First-principles data

Crystal & Symmetry & Case & Functional & Remark & Highest Γ-point phonon frequency [cm^-1] \\
\hline
GaSF & R3m & 8 GPa & CHGNet 0.3.0+D3(BJ) (machine-learned potential) & without LO-TO splitting & 652 \\
CrB-type VB & - & - & PET-OMat-S (machine-learned potential) & without LO-TO splitting & 777 \\
CsCl-type LiHg & Pm-3m & - & PET-OMAD-S (machine-learned potential) & without LO-TO splitting & 281 \\
Sc2NiTl & P4/mmm & - & PBEsol & without LO-TO splitting & 257 \\
B2 RhAl & Pm-3m & -3% biaxial strain in the (110) plane, other dimensions held & HSE06 & without LO-TO splitting & 348 \\
Ge2RuNbO6 & R3 & - & rVV10 & without LO-TO splitting & 654 \\
Pt7Ni & Fm-3m & +2% isotropic strain within the (001) plane & MACE-MPA-0 (machine-learned potential) & without LO-TO splitting & 193 \\
Pb7Sn3 & C2/m & +1% isotropic strain within the (001) plane & PET-OMAD-S (machine-learned potential) & without LO-TO splitting & 77 \\
Sc3Ir2Cu & Cmmm & - & MACE-MPA-0 (machine-learned potential) & without LO-TO splitting & 238 \\
NbP2 & C2/m & - & r²SCAN & without LO-TO splitting & 439 \\
BaLaS2F & P4/nmm & biaxially strained by +1% in the (100) plane, cell otherwise fixed & PET-OMat-S (machine-learned potential) & without LO-TO splitting & 348 \\
ordered Ta0.25Nb0.75AsO & Cm & - & r²SCAN & without LO-TO splitting & 775 \\
Au7Cu & Fm-3m & - & vdW-DF3-opt1 & without LO-TO splitting & 166 \\
SrMgLaIn & P4mm & - & HSE06 & without LO-TO splitting & 178 \\
TiAuZnSi & Pmmm & - & PBEsol & without LO-TO splitting & 328 \\
HgSnS & P3m1 & - & PBEsol & without LO-TO splitting & 181 \\
Li4RaSb2 & R-3m & - & HSE06 & without LO-TO splitting & 361 \\
Mg4AlSn & P4/mmm & - & vdW-DF2 & without LO-TO splitting & 245 \\
InAl2NP2 & Imm2 & 2 GPa & r²SCAN & without LO-TO splitting & 738 \\
GaVO4 & I-4 & - & PBEsol & without LO-TO splitting & 985 \\
MgZrIrIn & F-43m & -3% [110] uniaxial strain & r²SCAN & without LO-TO splitting & 302 \\
La2GaCoO6 & R-3 & with the lattice vectors of La2InGaO6 & PET-OMat-S (machine-learned potential) & without LO-TO splitting & 536 \\
Hf3RuCN3 & Pm-3m & with the lattice vectors of Hf3ZrCN3 & MACE-MPA-0 (machine-learned potential) & without LO-TO splitting & 410 \\
ZrTiPbN2 & Cmcm & - & r²SCAN & without LO-TO splitting & 822 \\